Calculated properties

Calculations on MoWCoNi2Si4 (space group C2) (at 4 GPa) with PBEsol yield an atomic volume of 13.5 Å^3/atom.
Calculations on CH7Ga3O (space group P-1, No. 2) (-3.6% biaxial strain in the (010) plane) with rVV10 yield a first-shell Ga bond distance (max.) of 1.774 Å and a strain component in the direction normal to (010) of 7.284 %.